Simulation summary

[PET-OMAD-S (machine-learned potential)] orthorhombic Zr3NiO in Cmcm, +1.5% biaxial strain in the (010) plane: atomic volume = 15.9 Å3/atom